- trichromium silicide (110) (Fm-3m, cubic), film thickness 4.0 Å: r2SCAN meta-GGA (remark: doubtful: it includes the strain energy of another functional's geometry) surface energy 2.18 J/m²
- stishovite (silica), (100) surface plane, film thickness 6.4 Å: DFT (PBEsol) surface energy 1.58 J/m² [expt.: SiO2 (amorphous): mean surface energy 0.259 J/m² (296 K, surface enthalpy, dried precipitated silica gel, heat of solution calorimetry)]
- titanium nitride (001), film thickness 19.1 Å: WC (remark: doubtful: it includes the strain energy of another functional's geometry) surface energy 1.54 J/m²
- Hg2MgSTe2 (100) (Imm2, orthorhombic), film thickness 8.9 Å: DFT (PBE) (remark: doubtful: it includes the strain energy of another functional's geometry) surface energy 0.19 J/m²